First-principles data

Formula & Functional & Remark & Result \\
\hline
I-43d Y2C3(110) on Pnma PbBi2S4(001) & r2SCAN+rVV10 & this method failed a lab check: work of separation & work of separation 2.05 J m⁻² \\
HfW₂–6H-SiC(0001) interface & r2SCAN with HSE06 band edges & this method failed its lab check & n-type Schottky barrier height 0.87 eV; p-type Schottky barrier height 2.04 eV \\